hybrid DFT (HSE06) run on Gd2Si2O7 (gadolinium disilicate) (space group C2/m, no. 12), (100)-plane biaxial strain: -0.75% finished: net spin moment = 1.3 μ_B/atom
WC run on BaMnWO6 (space group P312, no. 149), uniaxially strained by -2% along [11-20] finished: net spin moment = 0.3 μ_B/atom
DFT (PBEsol) run on FeNi2Te4 (space group C2/m), +3% biaxial strain in the (001) plane, other dimensions held finished: net spin moment = 0.2 μ_B/atom
hybrid DFT (HSE06) run on Mg2RuPtCu4 (space group I4/mmm, no. 139) finished: net spin moment = 0.2 μ_B/atom
DFT (PBEsol) run on Ta2WCo (space group Fm-3m, no. 225) finished: net spin moment = 0.2 μ_B/atom
PBEsol+U run on TiMn2O6 (space group P-31m, no. 162) (remark: not the ground state) finished: net spin moment = 0.7 μ_B/atom
SOGGA11 run on Gd3Sc3TeO12 (space group R3, no. 146) (remark: doubtful: it relaxed to a cell whose proportions differ from the given one's by over 8%) finished: net spin moment = 1.1 μ_B/atom
LAK run on Hf3FeRh2 (space group P4/mmm, no. 123) (remark: doubtful) finished: net spin moment = 0.2 μ_B/atom
DFT (r2SCAN) run on LiFeSn2O6 (space group R3, no. 146) (remark: not the ground state) finished: net spin moment = 0.5 μ_B/atom
r²SCAN+SOC run on InFeB2O6 (space group R-3, no. 148), uniaxially strained by -2% along [11-20] (remark: not the ground state) finished: net spin moment = 0.5 μ_B/atom
DFT (r2SCAN) run on Fe2CrCSn (space group P4/mmm, no. 123) finished: net spin moment = 1.3 μ_B/atom
LDA (VWN) run on CrNb2CN2 (space group Immm, no. 71), (010)-plane biaxial strain: +3% finished: net spin moment = 0.0 μ_B/atom